Simulation summary

amorphous In-Zn oxide (In:Zn = 1:5), Zn atom (bonded to 4 O; 3.99 Å from the defect) at an O vacancy (charge 0; the missing O was bonded to 4 Zn; nearest metals Zn at 1.6 Å, Zn at 1.7 Å, Zn at 1.8 Å, Zn at 2.0 Å and Zn at 3.4 Å) / HSE06 on r2SCAN geometries (remark: such values missed their lab check; a learned potential made the glass) / nuclear quadrupole coupling constant C_Q of ⁶⁷Zn -23.4 MHz